Calculated properties

Calculations on an O atom (of a hydroxyl; neighbours In at 2.16 Å (which has 6 O), In at 2.25 Å (6 O), Zn at 2.26 Å (5 O), Zn at 2.45 Å (5 O); H at 0.969 Å; 0.97 Å from the defect) at interstitial H (charge +1; as a hydroxyl; nearest metals In at 2.5 Å, Zn at 2.5 Å, Zn at 2.7 Å, Zn at 2.7 Å and In at 2.7 Å) in amorphous InGaZnO4 generated with a cooling rate of 270 K/ps with LAK ΔSCF on r2SCAN geometries (remark: a learned potential made the glass; without the cell's charged background, about 0.2 eV higher per unit of positive charge) yield a core-level O 1s binding-energy shift (relative to its element's mean in the defect-free film) of 1.57 eV.